DFT results

Task: estimate the optB86b-vdW on r2SCAN geometries result for vacancy-mediated calcium diffusion in tetragonal Nb4N3 (niobium nitride) (I4/mmm) (Nb-site species + V_Nb pair, chemical-potential range cut off by elemental precipitation or spontaneous vacancies, stability against other compounds not imposed) (remark: the same calculation in r2SCAN missed its lab check; diffusion in real samples may be far faster).
Answer: activation energy of diffusion with equilibrium vacancies (Nb-rich) 5.39 eV and activation energy of diffusion with equilibrium vacancies (N-rich) 3.38 eV

Q: What does DFT-r2SCAN give for Ni_Si in zinc blende SiGe (F-43m) (atomically ordered alloy, global-minimum geometry for each charge state q) (remark: the same atoms are lower as another defect; the spin is unsure; not checked against measurements)?
A: The transition level above valence band (+1/0) is 0.01 eV, the pressure coefficient of the transition level's height above the valence band (+1/0) is 0 meV/GPa and the pressure coefficient of the transition level's depth below the conduction band (+1/0) is -18 meV/GPa.

Q: What does B2GP-PLYP-D3(BJ)//ωB97X-D3(BJ) give for the gas-phase dissociation Co(CO)2(NO)(SMe2) → Co(CO)2(SMe2) + NO (remark: not checked against measurements; spin-contaminated)?
A: The bond dissociation energy at 0 K is 1.95 eV.

Task: estimate the BEEF-vdW on rescaled rev-vdW-DF2 geometries result for one rhodium atom incorporated on the silicon sublattice of TiSi at 3.4 Å below the Si/Ti-terminated (210) face (axes b < c < a) (remark: the same calculation in rev-vdW-DF2 missed its lab check on pure metals).
Answer: substitution energy (Rh taken from solid Rh, Si returned to solid Si) 0.98 eV and segregation energy (from the like site 5.0 Å deep, negative if this site is favored) -0.07 eV